Calculated properties

We ran PBEsol on C_Ge in ordered Sn0.25Si0.25Ge0.5 (P-4m2) (sublattice concentration 1/16) and found that its substitution energy is 1.77 eV.
When a (11-20)-oriented ilmenite-type SnMgO3 surface (R-3) (10.6 Å thick film) is calculated with HSE06, the EA is 5.04 eV.